rev-vdW-DF2//r2SCAN+rVV10 run on TiN(111) with a full layer of O in the places of the next N, and H on one O in three, carrying the product of O-H* + WF6 → O-WF5* + HF, reaction WF5* + H2 → WHF4* + HF, 0.93 nm² periodic slab model (remark: not checked against measurements) finished: E_a from the adsorbed state = 1.93 eV, ΔE‡ relative to the separated reactants = 1.83 eV, reaction energy from the separated reactants to the adsorbed products = 1.27 eV, E(separated products) − E(separated reactants) = 1.37 eV, energy of desorption of the volatile product = 0.10 eV
HSE06-D3(BJ)//r2SCAN+rVV10 run on methylated amorphous SiO2 (a model of SiOCH), with 2.8 Si-CH3 and 1.4 OH per nm², carrying the product of O-H* + Mo(PhEt)2 → O-Mo(PhEt)(PhEt·H)*, reaction Mo(PhEt)(PhEt·H)* + H2 → MoH(PhEt)(PhEt·H)* + H* (with that H on an atom that held the fragment), 1.45 nm² periodic slab model (remark: not checked against measurements; a lower path may exist; one patch of a glass that a learned potential made; the precursor's own reaction is doubtful; the slab may have a lower form) finished: E_a from the adsorbed state = 1.12 eV, ΔE‡ relative to the separated reactants = 1.03 eV
rev-vdW-DF2//r2SCAN+rVV10 run on OH-terminated amorphous HfO2 (6.7 OH nm⁻²), reaction O-H* + MoCp2H2 → O-MoH2(C5H5)* + CpH (MoCp2H2 = bis(cyclopentadienyl)dihydridomolybdenum), 1.19 nm² periodic slab model (remark: r2SCAN+rVV10 missed its lab check on barriers; one patch of a glass that a learned potential made) finished: E_a from the adsorbed state = 1.89 eV, ΔE‡ relative to the separated reactants = 0.80 eV
r2SCAN+rVV10 run on NH2/H-terminated Si(100)-(2×1) (one of each per dimer, all NH2 on the same side of the dimer row), reaction N-H* + Hf(MeCp)2Me(OMe) → N-Hf(MeCp)2(OMe)* + CH4 (Hf(MeCp)2Me(OMe) = methoxo(methyl)bis(methylcyclopentadienyl)hafnium), 1.18 nm² periodic slab model (remark: this method missed its lab check on barriers; crowded by its periodic images) finished: E_a from the adsorbed state = 1.11 eV
optB88-vdW//r2SCAN+rVV10 run on a-Si3N4 slab terminated by NH2 (4.3 nm⁻²) and NH (4.3 nm⁻²), reaction C4H11O3Si* + H2O → Si(nBu)(OH)3 + OH* at a full inhibitor layer of butyltrihydroxysilane (bound by Si(nBu)(OH)3 + NH2* → SiC4H11O3* + NH3; 3.4 per nm²), 1.16 nm² periodic slab model (remark: r2SCAN+rVV10 missed its lab check on layers' densities and losses; its edge-sharing tetrahedra may be unusually reactive; one patch of a glass that a learned potential made; the slab has a lower form) finished: E_a from the adsorbed state = 1.71 eV, ΔE‡ relative to the separated reactants = 1.16 eV, reaction energy from the separated reactants to the adsorbed products = 0.09 eV, E(separated products) − E(separated reactants) = 1.51 eV, energy of desorption of the volatile product = 1.43 eV
r2SCAN+rVV10 run on clean W(110) surface, reaction CHO2* + H2O → HCOOH + OH* at a full inhibitor layer of HCOOH (bound by HCOOH → CHO2* + ½ H2; 7.4 per nm²), 1.48 nm² periodic slab model (remark: this method missed its lab check on layers' densities and losses) finished: E_a from the adsorbed state = 0.70 eV, ΔE‡ relative to the separated reactants = 0.06 eV, reaction energy from the separated reactants to the adsorbed products = -0.04 eV, E(separated products) − E(separated reactants) = 1.33 eV, annealed-surface reaction energy, separated reactants to separated products = 1.05 eV, energy of desorption of the volatile product = 1.36 eV
optB88-vdW//r2SCAN+rVV10 run on clean Ru(0001) surface, reaction [C4H6O2]H* + RuO4 → [C4H6O2]ORuO2(OH)* at a full inhibitor layer of butanoic acid (bound by nPrCOOH → C4H7O2* + ½ H2; 6.3 per nm²), 1.57 nm² periodic slab model (remark: not checked against measurements; an unconfirmed saddle; the adsorbed precursor is ionized, so this holds only at about one per cell) finished: E_a from the adsorbed state = 1.40 eV